Simulation summary

- hexagonal SeZn [P6$_2$22]: vdW-DF3-opt1 formation energy -0.53 eV atom⁻¹ [expt.: SeZn (F-43m): formation enthalpy -163.2 kJ/mol, or -0.8457 eV/atom (298 K)]
- Ca3Sc2O7 [I4/mmm]: HSE06 formation energy -2.66 eV atom⁻¹
- rhombohedral CsF$_3$Sn [R3c]: r²SCAN+SOC formation energy -2.67 eV atom⁻¹
- rhombohedral AuScTe$_2$ [R-3m]: LAK (remark: doubtful: it includes the strain energy of another functional's geometry) formation energy -0.85 eV atom⁻¹
- monoclinic HfSi$_6$TaTi [P2]: r²SCAN+D3(BJ) formation energy -0.54 eV atom⁻¹
- hexagonal B$_6$NbTa$_2$ [P6/mmm]: SevenNet-0 (machine-learned potential) formation energy -0.70 eV atom⁻¹
- monoclinic BiK$_2$S$_4$Y [P2/m]: PBEsol formation energy -1.40 eV atom⁻¹
- monoclinic Ga4AlP2Bi2Sb [Cm]: PET-MAD-S 1.6 (machine-learned potential) formation energy -0.21 eV atom⁻¹
- orthorhombic O$_6$Ta$_2$Zn [Imm2]: PBEsol formation energy -2.55 eV atom⁻¹
- tetragonal BaCaMg [I4mm]: PET-OMAD-S (machine-learned potential) formation energy -0.02 eV atom⁻¹
- orthorhombic NSc$_2$Zr [Immm]: RPA@r²SCAN formation energy -0.92 eV atom⁻¹
- Mg5CdZn2O8 [P4/mmm]: HSE06 formation energy -2.22 eV atom⁻¹
- TlMgInI2Br4 [C2]: AM05 (remark: doubtful: it includes the strain energy of another functional's geometry) formation energy -0.99 eV atom⁻¹
- trigonal F$_6$KNaSi [P312]: MS1 formation energy -3.09 eV atom⁻¹
- rhombohedral Gd$_3$MgO [R-3m]: HSE06 formation energy -1.14 eV atom⁻¹
- BeSiP2 [I-42d]: PBEsol formation energy -0.38 eV atom⁻¹
- LuTaO4 [Cmc21]: LDA formation energy -3.52 eV atom⁻¹
- hexagonal Ba$_4$Nb$_2$O$_9$ [P6$_3$/m]: LDA (remark: doubtful: it includes the strain energy of another functional's geometry) formation energy -3.21 eV atom⁻¹
- SrPtZnAl2 [I4mm]: PBEsol formation energy -0.62 eV atom⁻¹
- PbGe5 [P3m1]: HSE06 (remark: doubtful: it includes the strain energy of another functional's geometry) formation energy 0.15 eV atom⁻¹
- tetragonal CaPRh [I4$_1$md]: PBEsol formation energy -1.02 eV atom⁻¹
- HgCN2 [P21/c]: rVV10 formation energy 0.41 eV atom⁻¹ [expt.: HgCN2 (phase not stated): formation enthalpy 0.715 eV/atom (298 K)]
- AgAuSn [I4mm]: r²SCAN-L formation energy -0.01 eV atom⁻¹
- monoclinic CaCl$_4$K$_2$ [C2/m]: MACE-MPA-0 (machine-learned potential) formation energy -2.25 eV atom⁻¹